Calculated properties

Task: estimate the GW (G₀W₀@r2SCAN) result for La3NbO7 in Cmcm.
Answer: computed energy band gap 4.61 eV
Experiment gives La3NbO7 (phase not stated) a band gap of 3.9 eV (powder).